DFT results

reaction Rh(CH2CHCHCH2)(Cp)* → Rh(CH2CHCHCH)(Cp)* + H* on Rh(100) by harmonic transition-state theory on r2SCAN+rVV10//rev-vdW-DF2 (remark: the same calculation in rev-vdW-DF2 missed its lab check on barriers; it probably has a faster way to split) → reactive sticking coefficient at 300 °C (log10) 0.0
the reaction Ir(MeCp)(chd)* → Ir(MeCp)* + chd* on Ir(111) precovered with 5.6 CO per nm², 1.61 nm² cell, chd: 1,3-cyclohexadiene by harmonic transition-state theory on r2SCAN+rVV10//rev-vdW-DF2 (remark: the same calculation in rev-vdW-DF2 missed its lab check on clean surfaces' barriers; any barrier to entering the layer is left out; DFT didn't follow the whole path; may be too fast, as any rise to the separated fragments isn't counted) → log10 of the reactive uptake coefficient at 300 °C, excluding site blocking by the layer -0.8
the reaction SiH2Cl2* → SiHCl2* + H* on Si-terminated TaSi2(10-12) precovered with 6.5 I per nm², 1.53 nm² cell by harmonic transition-state theory on RPBE//rev-vdW-DF2 (remark: the barrier may be too high, as the path starts above the reactants' lowest state; the layer rearranges into a higher form than its reference, and a lower one may exist; the search may have missed a lower arrangement of the layer) → log10 of the reactive uptake coefficient at 300 °C, excluding site blocking by the layer -38.2
reaction Ru(chd)(CO)3* → Ru(CO)3* + chd* on Al-terminated RuAl(100) precovered with 6.2 CH3 per nm², 1.61 nm² cell, chd: 1,3-cyclohexadiene by harmonic transition-state theory on RPBE//rev-vdW-DF2 (remark: DFT didn't follow the whole path; may be too fast, as any rise to the separated fragments isn't counted) → log10 of the reactive uptake coefficient at 300 °C, excluding site blocking by the layer -30.6
IrCl(CO)$_3$* → IrCl(CO)$_2$* + CO* on C$_2$H$_5$-precovered (3.9 nm⁻²) Al/Ir-terminated IrAl(110), lateral cell area: 1.02 nm² by harmonic transition-state theory on rev-vdW-DF2 (remark: this method missed its lab check on clean surfaces' barriers; any barrier to entering the layer is left out; may be too fast, as any rise to the separated fragments isn't counted) → log10 of the reactive uptake coefficient at 300 °C, excluding site blocking by the layer 0.0
HCHO(ads) → HCO(ads) + H(ads) on Ru(0001) with 1.3 nm⁻² of preadsorbed 1,5-cyclooctadiene, 1.59 nm² cell, cod: 1,5-cyclooctadiene by harmonic transition-state theory on r2SCAN+rVV10//rev-vdW-DF2 (remark: the same calculation in rev-vdW-DF2 missed its lab check on clean surfaces' barriers; any barrier to entering the layer is left out) → log10 of the reactive uptake coefficient at 300 °C, excluding site blocking by the layer 0.0
the reaction SiH4* → SiH3* + H* on Si-terminated IrSi(011) (axes b < a < c) precovered with 2.5 CH2CHCH2 per nm², 1.57 nm² cell by harmonic transition-state theory on rev-vdW-DF2 (remark: this method missed its lab check on clean surfaces' barriers; any barrier to entering the layer is left out) → log10 of the reactive uptake coefficient at 300 °C, excluding site blocking by the layer -1.6
the reaction CH3CHCH2* → CH2CHCH2* + H* on Si-terminated PtSi(011) (axes b < a < c) precovered with 15.8 Si per nm², 1.58 nm² cell by harmonic transition-state theory on r2SCAN+rVV10//rev-vdW-DF2 (remark: the same calculation in rev-vdW-DF2 missed its lab check on clean surfaces' barriers; the barrier may be too high, as the path starts above the reactants' lowest state; the surface itself rearranges; the search may have missed a lower arrangement of the layer) → reactive sticking coefficient at 300 °C (log10) -4.6
reaction Si$_3$H$_8$* → SiH$_3$SiH$_2$* + SiH$_3$* on Si-terminated tetragonal WSi$_2$(112) precovered with 4.8 CH$_3$ per nm², lateral cell area: 1.24 nm² by harmonic transition-state theory on RPBE//rev-vdW-DF2 (remark: the barrier may be too high, as the path starts above the reactants' lowest state; the layer rearranges into a higher form than its reference, and a lower one may exist; DFT didn't follow the whole path) → log10 of the reactive uptake coefficient at 300 °C, excluding site blocking by the layer -31.1
HCOOH* → HCOO* + H* on Mo(321) precovered with 2.7 CH$_2$CHCH$_2$/nm², lateral cell area: 1.11 nm² by harmonic transition-state theory on r2SCAN+rVV10//rev-vdW-DF2 (remark: the same calculation in rev-vdW-DF2 missed its lab check on clean surfaces' barriers; any barrier to entering the layer is left out) → log10 of the reactive uptake coefficient at 300 °C, excluding site blocking by the layer 0.0
dissociation of TiBr$_4$* into TiBr$_3$* and Br* on the Si-terminated C54 TiSi$_2$(111) surface precovered with 5.9 I atoms/nm², lateral cell area: 1.36 nm² by harmonic transition-state theory on rev-vdW-DF2 (remark: this method missed its lab check on clean surfaces' barriers; the layer has a lower arrangement that the search missed; the layer rearranges into a higher form than its reference, and a lower one may exist; any barrier to entering the layer is left out; only an estimate, as no saddle converged; may be too fast, as any rise to the separated fragments isn't counted) → log10 of the reactive uptake coefficient at 300 °C, excluding site blocking by the layer -3.2
the reaction Si2Cl6* → 2 SiCl3* on Si-terminated tetragonal MoSi2(112) precovered with 3.2 PF3 per nm², 1.24 nm² cell by harmonic transition-state theory on r2SCAN+rVV10//rev-vdW-DF2 (remark: the same calculation in rev-vdW-DF2 missed its lab check on clean surfaces' barriers; a lower path may have been missed; only an estimate, as no saddle converged; may be too fast, as any rise to the separated fragments isn't counted) → log10 of the reactive uptake coefficient at 300 °C, excluding site blocking by the layer -4.4
the reaction Co(iPr-dad)2* → Co(CH3CH(CH3)NCHCNCH(CH3)CH3)(iPr-dad)* + H* on Si-terminated CoSi2(111) precovered with 4.0 CH3 per nm², 1.49 nm² cell, iPr-dad: 1,4-diisopropyl-1,4-diazabutadiene by harmonic transition-state theory on optB88-vdW//rev-vdW-DF2 (remark: the same calculation in rev-vdW-DF2 missed its lab check on clean surfaces' barriers; the layer rearranges into a higher form than its reference, and a lower one may exist; any barrier to entering the layer is left out; may be too fast, as any rise to the separated fragments isn't counted) → log10 of the reactive uptake coefficient at 300 °C, excluding site blocking by the layer -2.4
reaction Sc(N(CH3)2)3* → Sc(N(CH3)2)2* + N(CH3)2* on Al/Sc-terminated Al3Sc(111) precovered with 10.3 H per nm², lateral cell area: 2.03 nm² by harmonic transition-state theory on RPBE//rev-vdW-DF2 (remark: may be too fast, as any rise to the separated fragments isn't counted) → log10 of the reactive uptake coefficient at 300 °C, excluding site blocking by the layer -15.9
the reaction Ni(dmap)2* → Ni(dmap)* + dmap* on Ni/Si-terminated NiSi(111) precovered with 3.9 CH3 per nm², 1.54 nm² cell, dmap: 1-dimethylamino-2-propoxide by harmonic transition-state theory on optB88-vdW//rev-vdW-DF2 (remark: the same calculation in rev-vdW-DF2 missed its lab check on clean surfaces' barriers; the barrier may be far too high, as the path may not begin at the reactant's lowest pose; the saddle has no imaginary mode on a rigid slab; the layer rearranges into a higher form than its reference, and a lower one may exist; DFT didn't follow the whole path; may be too fast, as any rise to the separated fragments isn't counted) → log10 of the reactive uptake coefficient at 300 °C, excluding site blocking by the layer -0.1
SiH$_2$Cl$_2$* → SiHCl$_2$* + H* step on Ni-terminated δ-Ni$_2$Si(100), indexed with b < a < c, at an Cl precoverage of 5.7 nm⁻², lateral cell area: 1.05 nm² by harmonic transition-state theory on rev-vdW-DF2 (remark: this method missed its lab check on clean surfaces' barriers) → log10 of the reactive uptake coefficient at 300 °C, excluding site blocking by the layer 0.0
SiH$_2$I$_2$(ads) → SiHI$_2$(ads) + H(ads) on NbSi$_2$(10$\bar{1}$2) (Si termination, Cl precoverage 9.1 nm⁻²), lateral cell area: 1.53 nm² by harmonic transition-state theory on rev-vdW-DF2 (remark: this method missed its lab check on clean surfaces' barriers; the layer has a lower arrangement that the search missed; the surface itself rearranges; counts from the reactant's rearranged layer; the top may be too high, as its layer is in a higher form than the reactant's; the search may have missed a lower arrangement of the layer; may include a further rebuilding of the surface) → log10 of the reactive uptake coefficient at 300 °C, excluding site blocking by the layer -16.6
the reaction Co(acac)2* → Co(CH3C(O)CHC(CH2)O)(acac)* + H* on Co/Si-terminated CoSi(100) precovered with 3.8 I per nm², 1.56 nm² cell, acac: acetylacetonate by harmonic transition-state theory on optB88-vdW//rev-vdW-DF2 (remark: the same calculation in rev-vdW-DF2 missed its lab check on clean surfaces' barriers; the barrier may be too high, as the path starts above the reactants' lowest state; the search may have missed a lower arrangement of the layer; may be too fast, as any rise to the separated fragments isn't counted) → log10 of the reactive uptake coefficient at 300 °C, excluding site blocking by the layer -0.1
surface reaction SiH$_3$CH$_3$* → SiH$_2$CH$_3$* + H* on silicon-terminated NiSi$_2$(111) precovered with 5.2 CH$_2$CHCH$_2$/nm², lateral cell area: 1.15 nm² by harmonic transition-state theory on r2SCAN+rVV10//rev-vdW-DF2 (remark: the same calculation in rev-vdW-DF2 missed its lab check on clean surfaces' barriers; the layer has a lower arrangement that the search missed; the surface itself rearranges; the search may have missed a lower arrangement of the layer) → log10 of the reactive uptake coefficient at 300 °C, excluding site blocking by the layer -11.4
surface reaction MoO$_2$Br$_2$* → MoO$_2$Br* + Br* on silicon-terminated Mo$_3$Si(110) precovered with 3.7 N(CH$_3$)$_2$/nm², lateral cell area: 1.35 nm² by harmonic transition-state theory on optB88-vdW//rev-vdW-DF2 (remark: the same calculation in rev-vdW-DF2 missed its lab check on clean surfaces' barriers; the barrier may be too high, as the path starts above the reactants' lowest state; the layer rearranges into a higher form than its reference, and a lower one may exist; the search may have missed a lower arrangement of the layer; may be too fast, as any rise to the separated fragments isn't counted) → log10 of the reactive uptake coefficient at 300 °C, excluding site blocking by the layer 0.0